DFT results

According to HSE06 hybrid DFT, the Li_Ga–F_N complex in wurtzite GaN in No. 186 (charge +1, spin 1/2, about Cs symmetry, nucleus: Ga with 4 N at 1.94 to 1.95 Å, 4.39 Å from the atom with the most spin, mean of 2 alike) (remark: the isotropic part lacks core polarization) has an isotropic ⁶⁹Ga hyperfine coupling a of -8.02 MHz and an axial ⁶⁹Ga hyperfine coupling b (A∥ = a + 2b) of 0.91 MHz.

According to r2SCAN on HSE06 geometries, a Mo_Ga center in monoclinic Ga₂O₃ (charge 0, spin 3/2, on the Ga site with 6 O at a mean 2.00 Å, about Cs symmetry, nucleus: Ga with 6 O at 1.93 to 2.09 Å, 3.12 Å from the atom with the most spin, mean of 2 alike) (remark: the isotropic part lacks core polarization; in a test radical the isotropic part was over 25% off the all-electron value) has an isotropic ⁶⁹Ga hyperfine coupling a of 44.1 MHz and an axial ⁶⁹Ga hyperfine coupling b (A∥ = a + 2b) of 0.74 MHz.